Calculated properties

[r2SCAN+rVV10] Pb4S3Te (#6), neutral interstitial Te (Te_i), calculated in a cell of 32 atoms: calculated widest band gap in the vicinity of the Fermi level = 0.635 eV, calculated E_LUMO − E_HOMO = 0.635 eV
[r2SCAN] AlIn2Sb3 (#44): atomic volume = 33.1 Å³/atom
[AM05] FrPo2Y (#194), I-on-Po substitution (I_Po), dopant: I, 25% (remark: doubtful): net μ_spin per cell = 0.445 Bohr magnetons, max. atomic spin moment ms = 0.188 Bohr magnetons
[r2SCAN] GeHfO4(010) slab (#65), d_slab = 9.9 Å: calculated Eg^dir = 1.485 eV
[HSE06] BaIn2Te4 (#97), neutral Te-site vacancy (V_Te), calculated in a cell of 28 atoms: mean outward relaxation of the nearest neighbours around the defect = -0.267 angstrom, largest displacement of a host atom = 0.357 angstrom
[HISS] HgS3Se2Zn4 (#44): calculated band gap = 2.42 eV
[HSE12s] AsBa2MgSb, (100) slab, ~10 Å thick, indexed on the ordered crystal's axes: calculated band gap = 1.19 eV
[PBEsol+DMFT] CoIn (#191): maximum long-time d-shell magnetic moment in the paramagnetic phase = 0.780 Bohr magnetons, largest instantaneous d-shell moment m_inst = 1.549 Bohr magnetons, quasiparticle mass renormalisation = 2.373
[r2SCAN] SnGe2SiO8 (P2/m), Ga substituting for Ge, 1 in 8: lattice parameter along the a axis = 4.425 angstrom, b-axis lattice constant = 2.915 angstrom, unit-cell edge length c = 8.970 angstrom, average distance from the impurity site to the 6 nearest atoms = 1.959 angstrom, ΔV/V (per-atom volumes) = 0.703 %
[HSE06] Mo2V5(100) slab (#12), d_slab = 4.5 Å: calculated band gap = 0.00 eV
[HSE06] In2NO2PZn2 (#6) (remark: doubtful: it includes the strain energy of another functional's geometry): energy of mixing ΔE_mix (reference states: ZnInNO and ZnInPO, both in space group Pmc21) = 71.42 meV per atom
[r2SCAN] Ga7P3As4 (Imm2), neutral As vacancy (site 1 of 4), 28-atom cell (remark: doubtful): net μ_spin per cell = 0.500 Bohr magnetons, max. atomic spin moment ms = 0.058 Bohr magnetons